Simulation summary

rutile germanium oxide (P4_2/mnm, tetragonal), lead-for-germanium substitution (PbGe) / DD-RSH-CAM (remark: a charge may not be stable; a further charge may be stable) / only thermodynamically stable charge state: 0.00 e